{"compound": "(411) Sc12Co6In surface", "space_group": "Im-3", "method": "r2SCAN", "surface energy σ [J m-2]": 1.55}
{"compound": "MnPtBe2", "space_group": "Fm-3m", "system": "(210) surface", "method": "r2SCAN", "surface energy σ [J m-2]": 2.12}
{"compound": "(011) YSiSe3 surface", "space_group": "P21/c", "method": "r²SCAN+rVV10", "surface energy σ [J m-2]": 0.44}
{"compound": "InPS4", "space_group": "I-4", "system": "(112) surface", "method": "r²SCAN+rVV10", "surface energy σ [J m-2]": 0.49}
{"compound": "CuAsTe", "space_group": "Pnma", "system": "(100) surface", "method": "r2SCAN", "surface energy σ [J m-2]": 0.35}
{"compound": "(001) Pd3Sb2S2 surface", "space_group": "C2/m", "method": "r2SCAN", "surface energy σ [J m-2]": 0.31}
{"compound": "RhPSe", "space_group": "P213", "system": "(110) surface", "method": "r2SCAN", "surface energy σ [J m-2]": 1.48}
{"compound": "(02-21) MgTa2O6 surface", "space_group": "P321", "method": "r2SCAN", "surface energy σ [J m-2]": 1.51}
{"compound": "(110) full-Heusler Co2VGa surface", "method": "r2SCAN", "surface energy σ [J m-2]": 2.47}
{"compound": "Cu2BeSnS4", "space_group": "I-4", "system": "(101) surface", "method": "r2SCAN", "surface energy σ [J m-2]": 0.53}
{"compound": "(10-10) Rh2SnBi surface", "space_group": "P-6m2", "method": "r2SCAN", "surface energy σ [J m-2]": 1.07}
{"compound": "(331) Zr2CoNi surface", "space_group": "Fm-3m", "method": "r2SCAN", "surface energy σ [J m-2]": 1.89}
{"compound": "(100) Cs3SnTe3 surface", "space_group": "C2/c", "method": "r²SCAN+rVV10", "surface energy σ [J m-2]": 0.27}
{"compound": "(111) W31Ga surface", "space_group": "Fm-3m", "method": "r2SCAN", "surface energy σ [J m-2]": 3.61}
{"compound": "(20-21) ZrSbH surface", "space_group": "P-6m2", "method": "r2SCAN", "surface energy σ [J m-2]": 1.22}
{"compound": "(012) YMoN2 surface", "space_group": "Pnma", "method": "r2SCAN", "surface energy σ [J m-2]": 1.83}
{"compound": "(100) Mn5Ga2Al surface", "space_group": "I4/mmm", "method": "r2SCAN", "surface energy σ [J m-2]": 1.48}
{"compound": "(001) TaRuB surface", "space_group": "Pmma", "method": "r²SCAN+rVV10", "surface energy σ [J m-2]": 3.55}
{"compound": "LuNiGa2", "space_group": "Cmcm", "system": "(010) surface, no spin", "method": "r2SCAN", "surface energy σ [J m-2]": 1.44}
{"compound": "(11-23) Co2SbSe surface", "space_group": "P-6m2", "method": "r²SCAN+rVV10", "surface energy σ [J m-2]": 1.04}
{"compound": "(10-1) Sr3Ga2O6 surface", "space_group": "P21", "method": "r2SCAN", "surface energy σ [J m-2]": 0.87}
{"compound": "ZrCuSiAs", "space_group": "P4/nmm", "system": "(110) surface", "method": "r²SCAN+rVV10", "surface energy σ [J m-2]": 1.79}
{"compound": "(011) Sr2BeO3 surface", "space_group": "Cmce", "method": "r²SCAN+rVV10", "surface energy σ [J m-2]": 0.96}
{"compound": "Nd2Rh4In3", "space_group": "Cmce", "system": "(011) surface", "method": "r2SCAN", "surface energy σ [J m-2]": 1.39}